DFT results

| formula | symmetry | system | method | remark | result | experimental value |
|---|---|---|---|---|---|---|
| CoAgCu3 | Imm2, #44 | (0 1 0) surface plane, 7.3 Å film | PBE | - | spin polarisation near the Fermi level -63.70 %; largest spin moment on one atom 1.907 μB | - |
| chromium(III) oxychloride | - | point defect Ni_Cr in a sheet, 1 in 8 | r2SCAN | doubtful | net spin moment of the cell 22 μB | - |
| ZnHgSSe | R3m | - | PBEsol | - | lattice constant a 4.072 Å; lattice constant c 19.95 Å | - |
| NiS | P42/mmc | (101) surface, 5.7 Å film | PBEsol | - | mean distance to the nearest neighbour 2.124 Å; distance between the film's outermost nuclei 3.545 Å; shortest distance between two atoms 2.096 Å | - |
| wurtzite GaSb | P63mc | (11-20) surface, 4.4 Å film | revPBE | - | electron affinity 3.64 eV | GaSb (zinc blende, F-43m): electron affinity = 4.06 eV |
| InPN2 | P3m1, #156 | 2D form, 4 layers | PBE+D3(BJ) | - | mean distance to the nearest neighbour 1.811 Å; height between the outermost atoms 25.49 Å; mean spacing of the layers 7.240 Å | - |
| Sc2AlN3 | P-3m1, #164 | (10-10) surface plane, 5.4 Å film | PBEsol | - | computed smallest direct gap 1.834 eV | - |
| HfZr2TiN4 | P4/mmm, #123 | - | PET-MAD-S 1.6 (machine-learned potential) | - | bulk modulus 223 GPa | - |